First-principles data

crystal & space group & functional & anisotropy constant K [MJ/m³] & MAE [meV per magnetic atom] \\
\hline
MoCr2Si & Ama2, no. 40 & r2SCAN with spin–orbit coupling & 0.029 & 0.0091 \\